Compound	Space group	Case	Functional	Remark	Result	experiment
tetragonal Nb$_{5}$IrGa$_{2}$	I4/mmm	-	DFT-PBEsol	-	K$_{0}$ 195 GPa	-
tetragonal TiTa$_{5}$Al$_{2}$	P-4m2	-	DFT (r2SCAN)	-	E$_{form}$ -0.16 eV atom⁻¹	-
cubic calcium metasilicate perovskite	-	-	r²SCAN+D3(BJ)-ATM	-	E$_{form}$ -3.15 eV atom⁻¹	CaSiO3 (pseudo-wollastonite): formation enthalpy -377.4 kcal/mol
Mg2In4AlZnSn4	I222	-0.5% biaxial strain in the (010) plane	DFT (r2SCAN)	-	a 6.452 Å; lattice parameter b 6.511 Å; cell parameter along the c axis 14.08 Å; ρ$_{calc}$ 6.037 g/cm³; mean nearest-neighbor separation 2.916 Å; shortest In–neighbor distance in the first coordination shell 2.972 Å	-
trigonal ZrSnS$_{2}$Se$_{2}$	P3m1	+1.2% biaxial strain in the (0001) plane	GLLB-SC	-	electron effective mass m* 0.47 mₑ	-
tetragonal PbAl$_{2}$ZrO$_{6}$	P4/mmm	-	DFT-PBEsol	doubtful	hole eff. mass (directional harmonic avg.) 0.454 mₑ	-
hexagonal TiPd$_{6}$Ge$_{6}$	P6/mmm	-	PET-OMat-S (machine-learned potential)	-	E$_{form}$ -0.32 eV atom⁻¹	-
monoclinic H$_{4}$MnO$_{2}$F$_{2}$	C2/m	on the lattice of H4CuO2F2	HSE12s	-	net magnetic moment μ 0.56 μ_B/atom	-